## rhombohedral ZnCu₃Y₂ (R3̄m)
vdW-DF-cx results
N(E) within ~0.2 eV of EF: 0.696 states/eV per atom

## monoclinic Ga₂HgSe₂ (C2/m)
evGW@r²SCAN results
computed bandgap energy: 2.0 eV

## trigonal Hf₂KN₃ (P3̄m1)
DFT-PBEsol results
elastic constant C13: 42.36 GPa
elastic constant C33: 249.2 GPa
elastic constant C44: 52.36 GPa
Voigt-Reuss-Hill Poisson ratio ν_VRH: 0.245
longitudinal wave speed cL in a polycrystal: 5.418 km s⁻¹
polycrystalline transverse sound velocity: 3.148 km s⁻¹

## triclinic ZnMgSeS (P1), at the lattice parameters of MgCdSeS
DFT-PBEsol results
remark: without LO-TO splitting
maximum zone-center phonon frequency (no LO-TO splitting): 298 cm⁻¹

## L12 titanium trialuminide (Pm3̄m)
DFT-PBEsol results
volume: 15 Å3/atom

## CaInGaTe2S2 (P1)
TASK results
remark: doubtful
electron effective mass m*: 0.61 m₀

## orthorhombic WZr₂Si₆ (C222)
DFT-HSE06 results
N(E) within ~0.2 eV of EF: 0.188 states/eV per atom
G_VRH: 133.4 GPa
Young's modulus (Voigt–Reuss–Hill average): 316.9 GPa
Voigt-Reuss-Hill Poisson ratio ν_VRH: 0.187
longitudinal wave speed cL in a polycrystal: 7.316 km s⁻¹
polycrystalline transverse sound velocity: 4.538 km s⁻¹

## CuSc2CrO6 (C2/m)
DFT-r2SCAN results
remark: doubtful: two programs disagree under PBEsol
c: 4.913 Å
lattice angle β of the conventional cell: 120.2 deg

## monoclinic La₃Ag₂LiO₆ (C2/m)
mTASK results
computed smallest direct gap: 4.697 eV

## hexagonal MgSrOTe (P6₃mc)
DFT-HSE06 results
remark: without LO-TO splitting
maximum zone-center phonon frequency (no LO-TO splitting): 653 cm⁻¹

## Nb5In (P4/mmm)
DFT-HSE06 results
N(E) within ~0.2 eV of EF: 0.682 states/eV per atom

## tetragonal HgRuMo (I4mm)
optB88-vdW results
volume: 17 Å3/atom